Calculated properties

ordered In0.75Ga0.25Te0.5Se0.5 [No. 5], (100) face, 8.2 Å thick by DFT (PBEsol) -> E_vac − E_CBM 4.51 eV
In2AlBP4 [No. 8] by DFT (PBEsol) -> mean interatomic distance between indium and its 4 nearest neighbouring atoms 2.479 Å